| formula | case | functional | remark | result |
|---|---|---|---|---|
| Si | Ge at an interstitial site, charge +1, spin 1/2, about C3v symmetry, nucleus: Si with 4 Si at 2.35 to 2.41 Å, 2.97 Å from the atom with the most spin, mean of 3 alike | DD-PBE0 on HSE06 geometries | this charge is never the stable one; probably depends on the cell's size; the isotropic part lacks core polarization | isotropic part of the ²⁹Si hyperfine tensor -12.6 MHz; ²⁹Si anisotropic HFCC A_aniso (A∥ = A_iso + 2A_aniso) -0.96 MHz |
| HCOOH adsorbed on amorphous SiO2 with 4.1 F per nm² | molecular adsorbate, areal density 0.69 nm⁻² | r2SCAN+rVV10 | one small patch, and a learned potential made the glass; the surface is metastable, as it has a lower form | slab deformation energy 0.09 eV; adsorbate preparation energy 0.01 eV; E_int between the deformed adsorbate and surface -0.61 eV; E_c^nl contribution to E_ads -0.31 eV; ΔZPE_ads 0.05 eV; harmonic wavenumber of the highest-frequency adsorbate mode 3560 1/cm |